Computed values

With r2SCAN+U, we obtain for the potassium uranium oxide KU₂O₆ in P4mm a density of 6.69 g cm⁻³.
With r2SCAN, we obtain for Sr2Ga2Te5 in R-3m a density of 4.90 g cm⁻³, an energy above the convex hull of competing phases of 137 meV/atom, a cohesive energy E_c of 3.30 eV/atom and a N(E_F) of 0.04 per eV per atom.